| Formula | System | Theory | Remark | Passivation reaction energy (negative if exothermic) exchanging atoms with H2 molecules (Fermi level at mid-gap of GaN) [eV] |
|---|---|---|---|---|
| an N vacancy with added H near the interface of Si3N4 on the polar faces of GaN | 1.5 Å into the amorphous Si3N4 from interface 1, the Ga face, (0001), of GaN against Si3N4 | r2SCAN | one site in one model; the defect moves or rebonds away from this site; the passivant doesn't stay bonded at the defect; not checked against measurements | -0.82 |